Simulation summary

Q: What does PET-OMat-S (machine-learned potential) give for Co2VSi3 (P-4m2)?
A: The formation energy is -0.5 eV/atom.